Computed values

crystal; symmetry; system; method; remark; result; expt.
CdHgTe4Zn2; R3m, No. 160; +0.75% (0001) biaxial strain; PBEsol; -; "a-axis length 4.475 angstrom; lattice constant c 43.48 angstrom; mass per unit volume 6.304 g/cm3; average distance from each atom to its closest neighbor 2.697 angstrom; smallest first-neighbour distance of cadmium 2.782 angstrom; distance from cadmium to the furthest atom in its first coordination sphere 2.807 angstrom"; -
Eu3In4Ge; I4/mcm; -; PBE+U; -; "a-axis length 8.758 angstrom; lattice constant c 12.51 angstrom"; -
NiO; Fm-3m; -; PBE; not the ground state; "a-axis length 4.214 angstrom; mass per unit volume 6.631 g/cm3; average distance from each atom to its closest neighbor 2.107 angstrom; smallest first-neighbour distance of nickel 2.107 angstrom; distance from nickel to the furthest atom in its first coordination sphere 2.107 angstrom"; a = 4.177 Å (298 K), density = 6.72 g/cm³ (fcc)
Li2NbO6Ta; R-3, No. 148; +1% (0001) biaxial strain; PBE; -; "a-axis length 5.261 angstrom; lattice constant c 13.76 angstrom; mass per unit volume 5.799 g/cm3; average distance from each atom to its closest neighbor 2.007 angstrom; smallest first-neighbour distance of tantalum 2.002 angstrom; distance from tantalum to the furthest atom in its first coordination sphere 2.002 angstrom"; -